Calculated properties

amorphous Si3N4 with 4.3 NH2 and 4.3 NH per nm², carrying the product of Ru(PhEt)(Et-chd) → Ru(PhEt)* + Et-chd, reaction Ru(PhEt)* + H2 → Ru(PhEt)(H2) (which leaves the surface, with the co-reactant's H-H bond parted), 1.16 nm² cell by r²SCAN+rVV10 (remark: not checked against measurements; its edge-sharing tetrahedra may be unusually reactive; one patch of a glass that a learned potential made; the precursor's own reaction is doubtful; the reference surface relaxed to a lower form; the slab has a lower form; the surface rearranged as it relaxed) → reaction energy with the products still adsorbed, referenced to the separated reactants -0.39 eV
Cu2O(100) with 5.6 bridging OH per nm² (a model of copper's native oxide), carrying the product of Ru(cymene)(chd) → C16H21Ru* + H* (by C-H scission, and then H2O leaves to the gas, taking the surface's OH with it), reaction Ru(cymene)(C6H7)* + H2 → Ru(C6H7)(H2)* + cymene (with the co-reactant's H-H bond parted), 1.43 nm² cell by optB88-vdW//r²SCAN+rVV10 (remark: not checked against measurements; the precursor's own reaction is doubtful) → overall reaction energy, separated reactants to separated products 1.75 eV
bare W(110), reaction Hf(NMe2)4 → Hf(NMe2)3* + NMe2* (Hf(NMe2)4 = tetrakis(dimethylamido)hafnium) at a full inhibitor layer of acetone (bound by acetone → C3H5O* + ½ H2; 4.7 per nm²), less one molecule per cell,, 1.48 nm² cell by optB88-vdW//r²SCAN+rVV10 (remark: not checked against measurements) → reaction energy with the products still adsorbed, referenced to the separated reactants -0.55 eV
amorphous Si2N2O slab bearing NH2 (1.7 nm⁻²), OH (3.4 nm⁻²) and NH (3.4 nm⁻²), reaction N-H* + Hf(MeCp)2Me(OMe) → N-Hf(MeCp)2Me* + MeOH (Hf(MeCp)2Me(OMe) = methoxo(methyl)bis(methylcyclopentadienyl)hafnium), 1.18 nm² cell by HSE06-D3(BJ)//r²SCAN+rVV10 (remark: not checked against measurements; its edge-sharing tetrahedra may be unusually reactive; one patch of a glass that a learned potential made; the slab has a lower form) → reaction energy with the products still adsorbed, referenced to the separated reactants -0.68 eV, overall reaction energy, separated reactants to separated products 0.03 eV, desorption energy E_des of the gas-phase product 0.71 eV